Heusler Co2MnSb [Fm-3m]; LDA; mean Fermi velocity: 2.521 10⁵ m/s; shear modulus (Hill average): 42.73 GPa; Young's modulus (Hill average): 119.6 GPa; elastic constant C11: 208.4 GPa; elastic constant C12: 193.8 GPa; elastic constant C44: 110.0 GPa